According to HSE06 on r²SCAN geometries, a Ga atom (bonded to 4 O; 3.30 Å from the defect) at an O vacancy (charge 0; the missing O was bonded to 1 Ga and 3 Zn; nearest metals Zn at 1.7 Å, Zn at 1.8 Å, Zn at 1.9 Å, Ga at 3.0 Å and Zn at 3.2 Å) in amorphous Ga-Zn-O with Ga:Zn = 1:2 (remark: such values missed their lab check; a learned potential made the glass; includes a lasting rearrangement of the glass) has a quadrupole interaction constant C_Q of the ⁷¹Ga nucleus of -10.2 MHz.
At the LAK on r²SCAN geometries level, a Ga atom (bonded to 5 O at 1.90 to 1.96 Å) in amorphous In-Ga-O with In:Ga = 1:5 (melt-quench model no. 8, without defects) (remark: such values missed their lab check; a learned potential made the glass) shows a quadrupole interaction constant C_Q of the ⁷¹Ga nucleus of 14.7 MHz.
According to LAK on r²SCAN geometries, a Ga atom (bonded to 4 O; 2.58 Å from the defect) at interstitial H (charge +1; as a hydroxyl; nearest metals Zn at 2.3 Å, Ga at 2.6 Å, Ga at 2.6 Å, Zn at 2.6 Å and Zn at 2.7 Å) in amorphous Ga-Zn oxide (Ga:Zn = 1:1) (remark: such values missed their lab check; a learned potential made the glass) has a quadrupole interaction constant C_Q of the ⁷¹Ga nucleus of -13.6 MHz.
According to r²SCAN with semicore states, a Ga atom (bonded to 4 O at 1.80 to 1.85 Å) in amorphous oxide with a metal composition of In:Ga:Zn = 1:2:1 (melt-quench model no. 6, without defects) (remark: such values missed their lab check; a learned potential made the glass) has a quadrupole interaction constant C_Q of the ⁷¹Ga nucleus of -9.7 MHz.
At the LAK on r²SCAN geometries level, a Ga atom (bonded to 5 O; 3.22 Å from the defect) at interstitial H (charge -1; as a hydroxyl; nearest metals Ga at 2.5 Å, Ga at 2.5 Å, Ga at 2.7 Å, Ga at 3.2 Å and Ga at 3.2 Å) in amorphous Ga2O3 (remark: such values missed their lab check; a learned potential made the glass; metals trap two of the electrons) shows a quadrupole interaction constant C_Q of the ⁷¹Ga nucleus of -18.9 MHz.
According to r2SCAN, a Ga atom (bonded to 4 O; 3.19 Å from the defect) at interstitial H (charge -1; as H on metal; nearest metals Ga at 1.9 Å, In at 1.9 Å, Ga at 3.0 Å, Ga at 3.2 Å and Ga at 3.3 Å) in amorphous oxide with a metal composition of In:Ga:Zn = 2:3:1 (remark: such values missed their lab check; a learned potential made the glass; usually not the lowest form at this charge) has a quadrupole interaction constant C_Q of the ⁷¹Ga nucleus of 13.2 MHz and a quadrupole asymmetry parameter η of 0.66.
At the HSE06 on r²SCAN geometries level, a Ga atom (bonded to 4 O and 1 H; to 4 O without the defect; 1.81 Å from the defect) at interstitial H (charge -1; as H on metal; nearest metals Ga at 1.7 Å, Ga at 1.8 Å, Ga at 2.8 Å, Ga at 3.0 Å and Ga at 3.6 Å) in amorphous Ga-Zn-O with Ga:Zn = 5:1 (remark: such values missed their lab check; a learned potential made the glass; usually not the lowest form at this charge; includes a lasting rearrangement of the glass; the sign means little, as η is near 1) shows a quadrupole interaction constant C_Q of the ⁷¹Ga nucleus of 15.6 MHz.
According to r²SCAN with semicore states, a Ga atom (bonded to 4 O at 1.82 to 1.86 Å) (the 3rd highest in coupling of 3 such) in amorphous In-Ga-Zn oxide (In:Ga:Zn = 1:4:1) (defect-free, quenched sample 5) (remark: such values missed their lab check; a learned potential made the glass) has a quadrupole interaction constant C_Q of the ⁷¹Ga nucleus of 12.7 MHz.
At the r²SCAN with semicore states level, a Ga atom (bonded to 4 O at 1.82 to 1.93 Å) in amorphous In-Ga-O with In:Ga = 1:1 (melt-quench model no. 6, without defects) (remark: such values missed their lab check; a learned potential made the glass) shows a quadrupole interaction constant C_Q of the ⁷¹Ga nucleus of 20.7 MHz.
According to LAK on r²SCAN geometries, a Ga atom (bonded to 4 O; 3.12 Å from the defect) at an O vacancy holding one H (charge +1; as H on metal; the missing O was bonded to 2 Ga and 1 Zn; nearest metals Ga at 1.6 Å, Zn at 2.4 Å, Ga at 2.4 Å, Ga at 3.1 Å and Ga at 3.1 Å) in amorphous Ga-Zn-O with Ga:Zn = 2:1 (remark: such values missed their lab check; a learned potential made the glass; the sign means little, as η is near 1) has a quadrupole interaction constant C_Q of the ⁷¹Ga nucleus of -11.8 MHz.
At the r2SCAN level, a Ga atom (bonded to 5 O; 2.86 Å from the defect) at an O vacancy holding one H (charge +1; as H on metal; the missing O was bonded to 3 Ga; nearest metals Ga at 1.9 Å, Ga at 1.9 Å, Ga at 2.6 Å, In at 3.2 Å and Ga at 3.3 Å) in amorphous In-Ga oxide (In:Ga = 1:2) (remark: such values missed their lab check; a learned potential made the glass) shows a quadrupole interaction constant C_Q of the ⁷¹Ga nucleus of 16.0 MHz and a quadrupole asymmetry parameter η of 0.47.
According to LAK on r²SCAN geometries, a Ga atom (with a share of the trapped electrons; neighbours O at 1.83, 1.88 and 1.90 Å; nearest metal In at 2.95 Å; 2.68 Å from the defect) at an O vacancy holding one H (charge -1; as H on metal; the missing O was bonded to 4 In; nearest metals In at 2.1 Å, In at 2.2 Å, In at 2.3 Å, In at 2.4 Å and Ga at 2.7 Å) in amorphous In-Ga-O with In:Ga = 2:1 (remark: such values missed their lab check; a learned potential made the glass; it may ionize in a larger cell; metals trap two of the electrons, and in HSE06 such forms are almost never as stable as charge +1) has a quadrupole interaction constant C_Q of the ⁷¹Ga nucleus of 16.9 MHz and a quadrupole asymmetry parameter η of 0.15.